Calculated properties

Sn2GeSTe2(11-20) surface [P3m1, trigonal], 6.3 Å film
functional: r2SCAN meta-GGA
remark: doubtful: it includes the strain energy of another functional's geometry
γ_surf: 0.3 J/m^2

iron arsenic sulfide(010) surface [P21/c, monoclinic], 11.2 Å film
functional: DFT (PBEsol)
remark: doubtful
γ_surf: 1.5 J/m^2